cubic ordered Mg₀.₇₅Zn₀.₂₅Te [P-43m], Kᵢ center by r2SCAN+rVV10 (remark: with the framework broken) → binding energy of a single interstitial K atom -0.89 eV
orthorhombic InS (indium monosulfide) [Pnnm], Ge_S center by r2SCAN, against HSE06's band edges → donor ionisation energy (E_C − E_D) 1.35 eV, E_A − E_V 1.15 eV, deepest defect transition level, from the nearer of the VBM and CBM 1.05 eV
Ti3Nb2Mo [P21/m] by r2SCAN → density ρ 6.93 g/cm3, formation energy with respect to competing phases 22 meV atom⁻¹, E_coh 5.43 eV atom⁻¹, Fermi-level density of states 1.07 per eV per atom
cubic NaLaOsH₆ [F-43m] by evGW0 → calculated band gap 4.62 eV